Calculated properties

AlN [F-43m] by DD-r²SCANH -> theoretical band gap 5.47 eV; vs measured: band gap 5.34 eV (zinc blende, indirect)
Si3C [P-3m1] by r2SCAN -> formation energy 0.29 eV/atom
LuPb [Cmcm] by LDA -> density of states within about 0.2 eV of the Fermi level 0.536 states/eV per atom, mean Fermi velocity 5.023 10⁵ m/s
Ca2SnTe3 [Immm] by MS0 -> volume 32.9 Å³/atom